Computed values

We ran r2SCAN+rVV10 on monoclinic Eu2CsI5 (space group P2_1/c) and found that its per-atom electron population of the occupied Cs(5p) states is 6.0, its occupied Cs 5p band center relative to the valence band maximum is -9.68 eV, its per-atom electron population of the occupied Eu(5d) states is 1.3, its per-atom electron population of the occupied Eu(4f) states is 7.0, its occupied Eu 4f band center relative to the valence band maximum is -0.16 eV and its per-atom electron population of the occupied I(5p) states is 5.4.
When triclinic Na3GaP2O8 (space group P-1) is calculated with r2SCAN meta-GGA, the per-atom electron population of the occupied O(2p) states is 5.1 and the occupied O 2p band center relative to the valence band maximum is -2.47 eV.